Computed values

Compound	Space group	System	Method	Remark	Result
tetragonal Cu₂HgPbS₄	I4̄2m	+2% (001) biaxial strain	PET-OMat-S (machine-learned potential)	without LO-TO splitting	highest zone-center phonon frequency 272 cm-1
hexagonal BaCdOS	P6₃mc	-	DFT-HSE06	doubtful: it includes the strain energy of another functional's geometry	formation energy -1.78 eV/atom
orthorhombic NbSi	Pnma	-	DFT-r2SCAN	-	density 6.550 g/cm³; mean distance to the nearest neighbour 2.507 Å; lattice constant a 6.512 Å; lattice constant b 3.753 Å; lattice constant c 5.020 Å; mean distance from the Nb site to its 7 nearest neighbours 2.650 Å
tetragonal AgFeI₄	I4̄	-	MACE-MPA-0 (machine-learned potential)	not the ground state	lowest optical phonon at the zone centre (negative if imaginary) 25.60 cm⁻¹
rhombohedral MoSeTe	R3m	+3% (0001) biaxial strain	r2SCAN+rVV10	-	volume 24.0 Å³/atom
tetragonal CaLa₂Zn	P4/mmm	-	PBEsol+SOC	-	density of states within about 0.4 eV of the Fermi level 1.235 states/eV per atom
cubic CaLaMg₂	Fm3̄m	-	DFT-PBEsol	-	volume 30.1 Å³/atom
orthorhombic HgMg₃S₄	Cmmm	-	DFT-r2SCAN	doubtful: two programs disagree under PBEsol	computed band gap 0.60 eV
cubic AlBaNbO₆Sr	F4̄3m	-	DFT-r2SCAN	-	shear modulus (Hill average) 112.7 GPa; Young's modulus (Hill average) 279.9 GPa; highest zone-centre vibration of the computed cell 801.9 cm⁻¹; Poisson's ratio (Hill average) 0.242; longitudinal speed of sound in a polycrystal 7.444 km/s; transverse speed of sound in a polycrystal 4.344 km/s
cubic La₂Rh	Fm3̄m	-	DFT (LDA)	-	density of states within about 0.2 eV of the Fermi level 0.986 states/eV per atom; mean Fermi velocity 4.403 10⁵ m/s; elastic constant C11 115.6 GPa; elastic constant C12 43.05 GPa; elastic constant C44 -6.96 GPa
rhombohedral Au₂BiIn₂Sb	R3m	-	SCAN	-	density of states within about 0.2 eV of the Fermi level 0.380 states/eV per atom
tetragonal LiO₄PZn	I4̄	-1% axial strain in the [100] direction	HSE06+BSE	-	binding energy of the lowest direct exciton 1.257 eV; energy of the lowest bright exciton 5.893 eV; refractive index at 589 nm with excitons 1.697